Computed values

r²SCAN run on theta-aluminum(III) oxide, vacancy-mediated Be diffusion on the Al sublattice, path: the lowest for long-range travel along one line, charge -4 (remark: the pair may not be bound; a rival form or path lies close; it may have changed its form; not checked against measurements) finished: migration barrier at -2% biaxial strain in the (001) plane = 2.670 eV